DFT results

We ran DFT (PBEsol) on Pt2Lu2O7 [Fd-3m] (-3.6% biaxial strain in the (111) plane) and found that its onset of strong absorption (10 per μm) is 2.833 eV, its refractive index at 589 nm is 3.099, its extinction coefficient at 589 nm is 0.102, its refractive index at 193 nm is 2.100 and its extinction coefficient at 193 nm is 1.380.
When ordered Mg0.25Cd0.5Hg0.25S [I-42m] is calculated with HSE06 hybrid DFT, the onset of strong absorption (10 per μm) is 3.685 eV, the reflectance at 589 nm is 17.22 %, the refractive index at 589 nm is 2.418, the extinction coefficient at 589 nm is 0.004, the refractive index at 193 nm is 2.493 and the extinction coefficient at 193 nm is 1.105.